Relaxed structures from a DFT study of O on Si's site at the 30° Shockley partial in Si (Fd-3m)

They can include metastable forms and reference structures, such as a clean host or a free molecule. Learned potentials proposed many of the starting structures, and made any amorphous part.

The defect in the perfect supercell (OSi575, charge -1, net moment 1 μB), relaxed in r2SCAN:
576
Lattice="20.0042 -18.8602 0 20.0042 18.8602 0 0 0 15.3993" pbc="T T T"
Si 17.785 -12.581 -0.001
Si 11.119 -10.218 0
Si 17.791 -10.222 -0.001
Si 13.342 -9.433 0
Si 20.014 -9.432 -0.001
Si 13.341 -7.075 0
Si 20.015 -7.073 0
Si 8.893 -6.285 0
Si 15.565 -6.29 0
Si 22.237 -6.283 0
Si 28.924 -6.146 0.015
Si 8.889 -3.928 0
Si 15.559 -3.932 0.001
Si 22.223 -3.925 0
Si 4.438 -3.14 -0.001
Si 11.112 -3.143 0
Si 17.781 -3.144 0.001
Si 24.441 -3.131 0.003
Si 4.442 -0.782 -0.001
Si 11.113 -0.785 0
Si 17.781 -0.787 0.001
Si 24.443 -0.774 0.002
Si 6.665 0.005 -0.001
Si 13.338 -0.004 0.001
Si 20.003 0.002 0.001
Si 26.661 0.021 0.005
Si 6.672 2.364 -0.001
Si 13.341 2.352 0.003
Si 20.004 2.359 0.001
Si 26.667 2.374 0.002
Si 15.563 3.142 0.002
Si 22.226 3.149 0.001
Si 28.895 3.146 0.001
Si 8.907 5.51 0
Si 15.565 5.498 0.002
Si 22.228 5.506 0.001
Si 28.898 5.503 0.001
Si 11.141 6.249 0.017
Si 17.786 6.287 0.001
Si 24.45 6.295 0.001
Si 31.122 6.284 0
Si 11.18 8.59 0.041
Si 17.786 8.643 -0.002
Si 24.452 8.652 0.001
Si 20.007 9.431 0
Si 26.676 9.433 0.001
Si 20.006 11.788 0.001
Si 26.674 11.791 0
Si 15.534 12.526 0.001
Si 22.226 12.576 0
Si 22.218 14.934 -0.001
Si 28.826 -3.82 0.062
Si 32.278 -6.306 1.827
Si 18.892 -15.722 1.923
Si 18.901 -13.363 1.923
Si 25.572 -13.35 1.922
Si 14.453 -12.582 1.923
Si 21.126 -12.571 1.922
Si 14.455 -10.222 1.924
Si 21.134 -10.213 1.921
Si 27.803 -10.2 1.919
Si 10.008 -9.43 1.925
Si 16.678 -9.436 1.924
Si 23.36 -9.422 1.919
Si 30.023 -9.41 1.906
Si 10.006 -7.072 1.925
Si 16.678 -7.078 1.924
Si 23.363 -7.064 1.92
Si 30.043 -7.042 1.895
Si 12.229 -6.288 1.925
Si 18.901 -6.289 1.925
Si 25.591 -6.272 1.914
Si 5.552 -3.925 1.924
Si 12.224 -3.93 1.925
Si 18.892 -3.931 1.925
Si 25.539 -3.914 1.936
Si 32.207 -3.949 1.902
Si 34.431 -3.164 1.91
Si 7.776 -3.14 1.925
Si 14.447 -3.146 1.926
Si 21.113 -3.142 1.926
Si 1.1 -0.788 1.921
Si 7.777 -0.782 1.924
Si 14.448 -0.789 1.927
Si 21.113 -0.784 1.926
Si 34.441 -0.805 1.919
Si 27.763 -0.74 1.945
Si 3.325 0.002 1.922
Si 10.001 0.004 1.925
Si 16.67 -0.001 1.926
Si 23.333 0.008 1.928
Si 30.002 -0.006 1.923
Si 36.663 -0.012 1.921
Si 36.673 2.347 1.922
Si 3.334 2.36 1.923
Si 10.005 2.362 1.925
Si 16.671 2.356 1.927
Si 23.337 2.365 1.926
Si 30.006 2.352 1.924
Si 12.234 3.132 1.933
Si 18.893 3.145 1.926
Si 32.231 3.131 1.92
Si 5.558 3.151 1.923
Si 25.558 3.156 1.928
Si 12.245 5.483 1.941
Si 18.895 5.502 1.926
Si 25.561 5.512 1.926
Si 32.234 5.491 1.923
Si 7.791 6.3 1.921
Si 14.459 6.293 1.926
Si 21.117 6.291 1.926
Si 27.787 6.29 1.926
Si 21.118 8.648 1.925
Si 27.788 8.647 1.926
Si 14.458 8.653 1.914
Si 16.681 9.423 1.93
Si 23.339 9.437 1.925
Si 16.671 11.776 1.92
Si 23.339 11.794 1.925
Si 18.89 12.567 1.925
Si 25.562 12.577 1.925
Si 18.866 14.924 1.913
Si 21.094 15.714 1.919
Si 27.733 -3.081 1.975
Si 20.004 -16.505 3.849
Si 22.227 -15.715 3.849
Si 15.565 -13.366 3.849
Si 22.235 -13.357 3.849
Si 17.789 -12.577 3.849
Si 24.459 -12.567 3.848
Si 11.12 -10.219 3.849
Si 17.793 -10.219 3.848
Si 24.465 -10.209 3.848
Si 13.344 -9.434 3.85
Si 20.018 -9.431 3.847
Si 26.688 -9.42 3.846
Si 13.342 -7.076 3.85
Si 20.019 -7.073 3.848
Si 26.694 -7.062 3.844
Si 15.566 -6.292 3.85
Si 22.243 -6.284 3.847
Si 28.92 -6.282 3.834
Si 15.559 -3.935 3.849
Si 28.89 -3.921 3.85
Si 35.548 -3.937 3.842
Si 31.119 -3.154 3.84
Si 4.435 -3.14 3.848
Si 17.779 -3.146 3.849
Si 4.439 -0.782 3.848
Si 17.78 -0.788 3.85
Si 31.114 -0.795 3.847
Si 37.778 -0.792 3.847
Si 6.664 0.005 3.849
Si 20.001 0.001 3.85
Si 33.338 -0.01 3.846
Si 40.001 -0.003 3.848
Si 33.341 2.348 3.848
Si 6.669 2.364 3.849
Si 20.004 2.359 3.85
Si 35.564 3.136 3.848
Si 8.893 3.151 3.849
Si 22.225 3.15 3.85
Si 8.899 5.511 3.848
Si 22.229 5.507 3.85
Si 11.12 6.3 3.846
Si 24.449 6.299 3.849
Si 31.124 6.282 3.849
Si 11.121 8.664 3.841
Si 24.452 8.655 3.849
Si 13.347 9.441 3.84
Si 13.33 11.798 3.817
Si 26.675 11.792 3.85
Si 15.557 12.565 3.842
Si 22.213 14.934 3.846
Si 17.767 15.71 3.846
Si 8.894 -6.285 3.85
Si 8.888 -3.927 3.85
Si 22.218 -3.926 3.854
Si 11.111 -3.142 3.85
Si 24.434 -3.135 3.859
Si 11.112 -0.784 3.85
Si 24.443 -0.776 3.854
Si 13.337 -0.005 3.854
Si 26.659 0.03 3.866
Si 13.341 2.351 3.857
Si 26.666 2.381 3.858
Si 15.562 3.145 3.852
Si 28.897 3.144 3.85
Si 15.563 5.503 3.852
Si 28.9 5.502 3.85
Si 17.787 6.286 3.853
Si 17.788 8.642 3.853
Si 20.008 9.433 3.852
Si 26.677 9.435 3.85
Si 20.004 11.79 3.85
Si 22.226 12.577 3.851
Si 18.893 -15.72 5.775
Si 18.9 -13.362 5.775
Si 25.569 -13.353 5.775
Si 14.454 -12.579 5.775
Si 21.123 -12.572 5.775
Si 14.457 -10.221 5.775
Si 21.128 -10.214 5.775
Si 27.797 -10.205 5.775
Si 10.009 -9.431 5.775
Si 16.681 -9.435 5.775
Si 23.352 -9.426 5.775
Si 10.007 -7.073 5.775
Si 16.681 -7.077 5.775
Si 23.355 -7.068 5.775
Si 30.018 -7.059 5.775
Si 12.229 -6.289 5.775
Si 18.905 -6.29 5.775
Si 25.58 -6.281 5.775
Si 32.245 -6.291 5.775
Si 5.548 -3.924 5.775
Si 12.224 -3.931 5.775
Si 18.887 -3.932 5.775
Si 25.56 -3.923 5.775
Si 32.221 -3.936 5.775
Si 14.448 -3.15 5.775
Si 34.444 -3.153 5.775
Si 7.773 -3.139 5.775
Si 21.104 -3.141 5.775
Si 27.783 -3.139 5.775
Si 1.105 -0.786 5.775
Si 7.776 -0.781 5.775
Si 14.45 -0.794 5.775
Si 21.11 -0.783 5.775
Si 27.78 -0.778 5.775
Si 34.446 -0.795 5.775
Si 3.329 0.002 5.775
Si 10 0.005 5.775
Si 16.67 -0.002 5.775
Si 23.33 0.009 5.775
Si 30.008 -0.005 5.775
Si 36.669 -0.007 5.775
Si 3.335 2.36 5.775
Si 10.003 2.364 5.775
Si 16.673 2.356 5.775
Si 23.335 2.367 5.775
Si 30.008 2.353 5.775
Si 36.675 2.351 5.775
Si 5.558 3.149 5.775
Si 18.895 3.143 5.775
Si 32.232 3.137 5.775
Si 12.226 3.151 5.775
Si 25.553 3.169 5.775
Si 12.227 5.513 5.775
Si 18.898 5.499 5.775
Si 25.559 5.521 5.775
Si 32.235 5.495 5.775
Si 7.788 6.296 5.775
Si 14.452 6.296 5.775
Si 21.119 6.291 5.775
Si 27.788 6.29 5.775
Si 21.121 8.649 5.775
Si 27.789 8.648 5.775
Si 14.447 8.655 5.775
Si 10.016 9.442 5.775
Si 16.673 9.431 5.775
Si 23.342 9.438 5.775
Si 16.664 11.789 5.775
Si 23.34 11.795 5.775
Si 18.888 12.572 5.775
Si 25.563 12.578 5.775
Si 18.88 14.93 5.775
Si 21.104 15.717 5.775
Si 20.004 -16.505 7.701
Si 22.227 -15.715 7.701
Si 15.565 -13.366 7.701
Si 22.235 -13.357 7.701
Si 17.789 -12.577 7.702
Si 24.459 -12.567 7.701
Si 11.12 -10.22 7.7
Si 17.793 -10.219 7.701
Si 24.465 -10.209 7.702
Si 13.344 -9.434 7.7
Si 20.018 -9.431 7.702
Si 26.688 -9.42 7.703
Si 13.342 -7.076 7.7
Si 20.019 -7.073 7.702
Si 26.694 -7.062 7.705
Si 8.894 -6.285 7.699
Si 15.566 -6.292 7.7
Si 22.243 -6.284 7.702
Si 28.92 -6.282 7.715
Si 8.888 -3.927 7.699
Si 15.559 -3.935 7.701
Si 22.218 -3.926 7.695
Si 28.89 -3.921 7.7
Si 35.548 -3.937 7.707
Si 31.119 -3.154 7.709
Si 4.435 -3.14 7.702
Si 11.111 -3.142 7.699
Si 17.779 -3.146 7.7
Si 24.434 -3.135 7.69
Si 4.439 -0.782 7.702
Si 11.112 -0.784 7.699
Si 17.78 -0.788 7.7
Si 24.443 -0.776 7.696
Si 31.114 -0.796 7.703
Si 37.778 -0.792 7.702
Si 6.664 0.005 7.701
Si 13.337 -0.005 7.696
Si 20.001 0.001 7.7
Si 26.659 0.03 7.684
Si 33.338 -0.01 7.703
Si 40.001 -0.003 7.701
Si 33.341 2.348 7.701
Si 6.669 2.364 7.701
Si 13.341 2.351 7.692
Si 20.004 2.359 7.7
Si 26.666 2.381 7.691
Si 15.562 3.145 7.697
Si 28.897 3.144 7.699
Si 35.564 3.136 7.702
Si 8.893 3.151 7.701
Si 22.225 3.15 7.7
Si 8.899 5.511 7.701
Si 15.563 5.503 7.698
Si 22.229 5.507 7.7
Si 28.9 5.502 7.7
Si 11.12 6.3 7.703
Si 17.787 6.286 7.697
Si 24.449 6.299 7.701
Si 31.124 6.282 7.701
Si 17.788 8.642 7.696
Si 11.121 8.664 7.708
Si 24.452 8.655 7.701
Si 13.348 9.441 7.71
Si 20.008 9.433 7.698
Si 26.677 9.435 7.7
Si 13.33 11.798 7.733
Si 20.004 11.79 7.699
Si 26.675 11.792 7.7
Si 15.557 12.565 7.707
Si 22.226 12.577 7.699
Si 22.213 14.934 7.703
Si 17.767 15.71 7.703
Si 18.892 -15.722 9.627
Si 18.902 -13.363 9.627
Si 25.572 -13.35 9.627
Si 14.453 -12.582 9.627
Si 21.126 -12.571 9.628
Si 14.455 -10.222 9.626
Si 21.134 -10.213 9.628
Si 27.803 -10.2 9.63
Si 10.008 -9.43 9.624
Si 16.678 -9.436 9.626
Si 23.36 -9.422 9.63
Si 30.023 -9.41 9.643
Si 10.006 -7.072 9.624
Si 16.678 -7.078 9.625
Si 23.363 -7.064 9.63
Si 12.229 -6.288 9.624
Si 18.901 -6.289 9.625
Si 25.591 -6.272 9.636
Si 5.552 -3.925 9.625
Si 12.224 -3.93 9.624
Si 18.892 -3.931 9.624
Si 25.539 -3.914 9.613
Si 32.207 -3.949 9.647
Si 34.431 -3.164 9.639
Si 7.776 -3.14 9.625
Si 14.447 -3.146 9.624
Si 21.113 -3.142 9.623
Si 27.733 -3.081 9.575
Si 1.1 -0.788 9.629
Si 7.777 -0.782 9.625
Si 14.448 -0.789 9.623
Si 21.113 -0.784 9.624
Si 34.441 -0.805 9.631
Si 27.763 -0.74 9.605
Si 3.325 0.002 9.627
Si 10.001 0.004 9.625
Si 16.67 -0.001 9.623
Si 23.333 0.008 9.622
Si 30.002 -0.006 9.627
Si 36.663 -0.012 9.629
Si 36.673 2.347 9.627
Si 3.334 2.36 9.627
Si 10.005 2.362 9.625
Si 16.671 2.356 9.623
Si 23.337 2.365 9.623
Si 30.006 2.352 9.626
Si 12.234 3.132 9.616
Si 18.893 3.145 9.624
Si 32.231 3.131 9.629
Si 5.558 3.151 9.627
Si 25.558 3.156 9.622
Si 12.245 5.483 9.609
Si 18.895 5.502 9.624
Si 25.561 5.512 9.623
Si 32.234 5.491 9.627
Si 7.791 6.3 9.628
Si 14.459 6.293 9.624
Si 21.117 6.291 9.624
Si 27.787 6.29 9.624
Si 21.118 8.648 9.624
Si 27.788 8.648 9.624
Si 14.458 8.654 9.636
Si 16.681 9.423 9.62
Si 23.34 9.438 9.625
Si 16.671 11.777 9.629
Si 23.339 11.794 9.624
Si 18.89 12.567 9.624
Si 25.562 12.577 9.624
Si 18.866 14.924 9.636
Si 21.094 15.715 9.63
Si 30.043 -7.042 9.654
Si 32.279 -6.306 9.723
Si 11.119 -10.218 11.549
Si 13.342 -9.433 11.55
Si 13.341 -7.075 11.549
Si 20.015 -7.073 11.55
Si 8.893 -6.286 11.549
Si 15.565 -6.29 11.549
Si 22.237 -6.283 11.549
Si 28.924 -6.146 11.534
Si 8.889 -3.928 11.549
Si 15.559 -3.932 11.549
Si 22.223 -3.925 11.549
Si 28.826 -3.82 11.488
Si 11.112 -3.143 11.549
Si 17.781 -3.144 11.549
Si 24.441 -3.131 11.546
Si 11.113 -0.785 11.549
Si 17.781 -0.787 11.549
Si 24.443 -0.774 11.547
Si 13.338 -0.004 11.549
Si 20.003 0.002 11.549
Si 26.661 0.021 11.545
Si 13.341 2.352 11.547
Si 20.004 2.359 11.549
Si 26.667 2.374 11.548
Si 15.563 3.142 11.548
Si 22.226 3.149 11.549
Si 28.895 3.146 11.548
Si 8.907 5.51 11.55
Si 15.565 5.498 11.548
Si 22.228 5.506 11.549
Si 28.898 5.503 11.549
Si 11.141 6.249 11.533
Si 17.786 6.287 11.549
Si 24.45 6.295 11.549
Si 31.122 6.284 11.55
Si 11.18 8.59 11.508
Si 24.452 8.652 11.549
Si 20.007 9.431 11.549
Si 26.676 9.433 11.549
Si 20.006 11.788 11.549
Si 26.674 11.791 11.549
Si 15.533 12.525 11.548
Si 22.226 12.576 11.549
Si 20.001 -16.51 11.552
Si 22.227 -15.713 11.552
Si 15.563 -13.372 11.552
Si 22.243 -13.353 11.553
Si 17.785 -12.581 11.551
Si 24.469 -12.555 11.554
Si 17.791 -10.222 11.551
Si 24.486 -10.194 11.556
Si 20.014 -9.432 11.551
Si 26.715 -9.392 11.56
Si 26.724 -7.031 11.57
Si 35.512 -3.983 11.57
Si 31.073 -3.158 11.564
Si 4.438 -3.14 11.55
Si 4.442 -0.782 11.55
Si 31.107 -0.8 11.557
Si 37.764 -0.809 11.556
Si 6.665 0.005 11.551
Si 33.327 -0.029 11.559
Si 39.99 -0.008 11.554
Si 33.339 2.334 11.556
Si 6.672 2.364 11.551
Si 35.558 3.127 11.553
Si 8.894 3.151 11.552
Si 17.786 8.643 11.551
Si 13.365 9.474 11.557
Si 22.218 14.934 11.55
Si 17.735 15.695 11.564
Si 13.303 11.825 11.747
Si 18.867 -15.75 13.475
Si 18.888 -13.383 13.475
Si 25.606 -13.318 13.475
Si 14.452 -12.579 13.475
Si 21.115 -12.583 13.475
Si 14.454 -10.22 13.474
Si 21.126 -10.221 13.474
Si 27.894 -10.115 13.474
Si 10.007 -9.43 13.474
Si 16.678 -9.434 13.474
Si 23.351 -9.425 13.474
O 30.735 -7.9 13.476
Si 10.005 -7.072 13.474
Si 16.678 -7.076 13.474
Si 23.351 -7.066 13.474
Si 12.229 -6.288 13.474
Si 18.901 -6.288 13.474
Si 25.571 -6.266 13.474
Si 30.278 -6.315 13.475
Si 31.903 -4.307 13.474
Si 5.552 -3.926 13.474
Si 12.224 -3.93 13.474
Si 18.892 -3.93 13.474
Si 25.55 -3.908 13.474
Si 34.239 -3.376 13.474
Si 7.776 -3.141 13.474
Si 14.448 -3.146 13.474
Si 21.112 -3.14 13.474
Si 27.761 -3.105 13.474
Si 34.358 -0.946 13.474
Si 1.108 -0.783 13.474
Si 7.778 -0.783 13.474
Si 14.448 -0.789 13.474
Si 21.113 -0.783 13.474
Si 27.767 -0.756 13.474
Si 36.599 -0.086 13.474
Si 3.334 0.011 13.474
Si 10.001 0.002 13.474
Si 16.671 -0.001 13.474
Si 23.334 0.008 13.474
Si 29.998 0.004 13.474
Si 36.641 2.296 13.475
Si 3.347 2.374 13.474
Si 10.006 2.36 13.474
Si 16.672 2.356 13.474
Si 23.336 2.365 13.475
Si 30.003 2.359 13.474
Si 12.232 3.135 13.474
Si 18.894 3.144 13.475
Si 32.228 3.137 13.474
Si 5.574 3.173 13.475
Si 25.557 3.156 13.475
Si 12.242 5.488 13.474
Si 18.896 5.501 13.474
Si 25.561 5.511 13.474
Si 32.233 5.495 13.475
Si 14.46 6.285 13.474
Si 21.117 6.29 13.474
Si 27.787 6.29 13.475
Si 7.835 6.356 13.475
Si 14.452 8.637 13.474
Si 21.119 8.648 13.474
Si 27.787 8.647 13.474
Si 10.207 9.388 13.474
Si 16.674 9.428 13.474
Si 23.34 9.435 13.474
Si 16.676 11.786 13.474
Si 23.339 11.792 13.474
Si 18.894 12.567 13.474
Si 25.562 12.576 13.474
Si 18.88 14.924 13.474
Si 21.103 15.719 13.474
Si 13.305 11.824 15.204
Si 20.001 -16.51 15.396
Si 22.227 -15.713 15.397
Si 15.563 -13.372 15.397
Si 22.242 -13.353 15.396
Si 24.469 -12.555 15.395
Si 24.486 -10.194 15.392
Si 26.715 -9.392 15.389
Si 26.724 -7.031 15.379
Si 35.512 -3.983 15.379
Si 31.073 -3.158 15.384
Si 31.107 -0.8 15.392
Si 37.764 -0.809 15.392
Si 33.327 -0.029 15.389
Si 39.99 -0.008 15.394
Si 33.339 2.334 15.392
Si 35.558 3.127 15.396
Si 8.893 3.151 15.397
Si 13.365 9.472 15.392
Si 17.735 15.695 15.384
